Calculated properties

compound	symmetry	system	functional	remark	result
amorphous In-Ga-Zn oxide (In:Ga:Zn = 1:2:1)	-	O atom (bonded to 1 Ga and 3 Zn; 2.84 Å from the defect) at an O vacancy holding one H (charge -1; as H on metal; the missing O was bonded to 1 In, 1 Ga and 1 Zn; nearest metals In at 2.0 Å, Zn at 2.1 Å, Ga at 2.6 Å, Ga at 3.2 Å and Zn at 3.5 Å)	DFT (r2SCAN)	such values missed their lab check; a learned potential made the glass; metals trap two of the electrons, and in HSE06 such forms are almost never as stable as charge +1; includes a lasting rearrangement of the glass	NQCC C_Q for ¹⁷O -1.14 MHz; EFG tensor asymmetry 0.84
HCN(ads) → CN(ads) + H(ads) on RhAl(110) with mixed Al/Rh termination	-	-	harmonic transition-state theory on optB88-vdW//rev-vdW-DF2	the same calculation in rev-vdW-DF2 missed its lab check on barriers	log₁₀ of the forward rate constant kf (s⁻¹) at 200 °C 6.5; log₁₀ of the forward rate constant kf (s⁻¹) at 300 °C 7.9; log₁₀ of the forward rate constant kf (s⁻¹) at 400 °C 8.9; log10 of the site-normalized backward rate constant in s⁻¹ at unit coverages, 300 °C 4.6; log10 of the probability of reaction per surface impingement from the gas at 300 °C 0.0
α-Ga₂O₃	-	Ti substitutional on Ga (Ti_Ga), defect charge of +1	hybrid DFT (HSE06)	-	d(Ti–O) for the 3 closest O atoms 1.87 Å; Ti–O stretching force constant for the 3 nearest O neighbors 9.4 eV/Å²; interatomic distance r between Ti and its 4th–6th closest O atoms 2.07 Å; Ti–O stretching force constant for the 4th to 6th nearest O atoms 1.8 eV/Å²
the reactant complex of the gas-phase abstraction WOCl4 + SiH3 → WOCl3 + SiH3Cl	-	doublet	ωB97X-D3(BJ)	-	net spin population on the first reactant fragment 0.07
cation-deficient wurtzite Al₀.₇₅Sc₀.₂₅N with 2.08% of cation sites vacant to compensate Zr on 6.25% of cation sites	-	fully relaxed, single Al₃₂Sc₁₂Zr₃N₄₈ SQS	r²SCAN+rVV10	not checked against measurements	unit-cell parameter a 3.276 Å; unit-cell dimension along the c axis 4.933 Å
α-quartz SiO₂	P3₂21, trigonal	Sn–C complex (Sn_Si–C_O), charge -1, spin 1/2, about C1 symmetry, nucleus: Sn with 3 O at 1.96 Å and 1 C at 2.02 Å, part of the defect, 2.02 Å from the atom with the most spin	DD-PBE0 on HSE06 geometries	the isotropic part lacks core polarization	Fermi contact term of the ¹¹⁹Sn hyperfine interaction 723 MHz; ¹¹⁹Sn dipolar hyperfine coupling T (A∥ = a_iso + 2T) -32.5 MHz
gaseous YBr2⁻	-	singlet, anion of: yttrium dibromide	ωB97X-D3(BJ)	-	Hirshfeld charge on Y -0.14 e; q_Hirshfeld per Br atom -0.43 e
fluorinated monoclinic ZrO2(-111), with 18.0 F per nm²	-	reaction Zr(OCH3)* + 3 F* → Zr vacancy + ZrF3(OCH3)(g) at a top Zr atom (originally bonded to already come out onto the surface, 6.4 Å from its site, and has 6 F), in a rebuilt form of the surface, 1.33 nm² cell	ωB97M-V//r²SCAN+rVV10	not checked against measurements; includes a rearrangement of the surface; the surface has many rebuilt forms, and lower ones may exist; the surface is metastable, as it has a lower form	E_des of the etch product 2.87 eV
zinc-blende GaAs	F4̄3m, cubic	Ta substitutional on Ga (Ta_Ga)	hybrid DFT (HSE06)	spin-orbit coupling matters here, and is left out; less sure for a partly filled d or f shell	(1+/0) thermodynamic transition level above the valence band edge 0.55 eV; (1+/0) thermodynamic transition level below the conduction band edge 0.80 eV
aqueous [Sc(C5H7O2)(H2O)5]²⁺	-	capped trigonal prismatic, singlet, ligand bound by 2 carbonyl O; ligand, in any protonation state: acetylacetonate	B3LYP-D4/C-PCM with no outer waters	-	O–H bond length of the H with the most positive partial charge 0.971 Å; E_ZPE 615.5 kJ/mol; number of atoms directly bonded to the scandium atom 7
In-Ga-Zn oxide (amorphous, 4:2:3 metal atomic ratio)	-	O atom (bonded to 2 In and 1 Ga; 3.85 Å from the defect) at an O vacancy (charge 0; the missing O was bonded to 1 In, 1 Ga and 2 Zn; nearest metals Ga at 1.7 Å, Zn at 1.9 Å, Zn at 2.0 Å, In at 2.9 Å and Ga at 3.2 Å)	DFT (r2SCAN)	not checked against measurements; a learned potential made the glass; with the core hole its sign may differ	initial-state chemical shift of the O 1s binding energy from its mean in the defect-free film 0.20 eV; defect-induced initial-state shift in the O 1s binding energy of the same atom 0.17 eV
interstitial O in amorphous In-Ga-Zn oxide (In:Ga:Zn = 4:1:1)	-	at a site where it rests at charge 0 as a peroxide ion, with O bonded to Zn at 2.08 Å, In at 2.16 Å, and O bonded to In at 2.18 Å, In at 2.31 Å, Zn at 2.36 Å, Fermi level at the conduction band minimum, against ½O2	hybrid DFT (HSE06)	a learned potential made the glass; not checked against measurements, and a related check on crystals missed; a single hole may be bound too weakly; one site in one model	E_f (q = -1) 0.59 eV
interstitial H in loosely packed, low-density amorphous InGaZnO₄ (5.53 g/cm³)	-	mean over 5 sampled sites with 2 Zn nearby	hybrid DFT (HSE06)	a learned potential made the glass; probably too shallow; leaves out levels buried in the valence band	filled Kohn-Sham defect level of H relative to the conduction band minimum (CBM) in the -1 charge state -1.97 eV
RhMoP	Pnma, orthorhombic	at the r2SCAN equilibrium geometry, lattice constants ordered b < a < c	LAK + Boltzmann transport with a constant mean free path	not checked against measurements	three-axis-averaged transverse orbital Δρ/ρ(0) at Bℓ = 100 T nm (ℓ the mean free path) 2.3 %; three-axis-averaged transverse orbital Δρ/ρ(0) at Bℓ = 1000 T nm (ℓ the mean free path) 71 %; orbital contribution to the longitudinal magnetoresistance at Bλ = 100 T nm, averaged over x, y and z 0.91 %; orbital contribution to the longitudinal magnetoresistance at Bλ = 1000 T nm, averaged over x, y and z 21 %
bare MgO(100)	-	etch step Br2(g) → Br (on 1 Mg) + Br (on 1 O) (Br2 breaking its Br-Br bond), 1.41 nm² cell	r²SCAN+rVV10	the product is barely a minimum	ΔZPE of reaction, from isolated reactants to product 0.01 eV
amorphous Ga-Zn-O with Ga:Zn = 2:1	-	O vacancy holding one H (charge 0; as H on metal; the missing O was bonded to 2 Ga and 2 Zn; nearest metals Ga at 1.9 Å, Zn at 2.1 Å, Ga at 2.1 Å, Zn at 3.2 Å and Ga at 3.2 Å)	hybrid DFT (HSE06)	not checked against measurements; a learned potential made the glass	relative energy E_rel (zero at the mean of the two neighboring charge states, positive for a never-stable form) 1.27 eV